formula  space group  method  result
Ga2 Mg1 Sb2 Te1  P6$_3$/mmc, no. 194  rev-vdW-DF2  theoretical density 4.79 g/cc; ΔE vs. competing phases 226 meV atom⁻¹; N(E$_F$) 0.30 per eV per atom
L12 NbRu$_3$  Pm$\bar{3}$m, no. 221  r2SCAN  theoretical density 11.33 g/cc; cohesion energy 6.48 eV per atom; N(E$_F$) 1.03 per eV per atom